Calculated properties

a-InGaZnO₄ (low density, 5.24 g/cc), Ga atom (neighbours O at 1.92, 1.94 and 1.96 Å; nearest metal Zn at 3.09 Å; 1.81 Å from the defect) with the most spin in its sphere at an O vacancy holding one H (charge 0; as H on metal; the missing O was bonded to 2 Ga and 1 Zn; nearest metals Ga at 1.8 Å, Ga at 2.0 Å, Zn at 2.3 Å, In at 3.4 Å and In at 3.9 Å) | r²SCAN (remark: a learned potential made the glass; it may ionize in a larger cell; this form is never the stable one in HSE06) | net s spin on the atom (in its PAW sphere): 0.200 electrons | net p spin on the atom (in its PAW sphere): 0.110 electrons | net d spin on the atom (in its PAW sphere): -0.003 electrons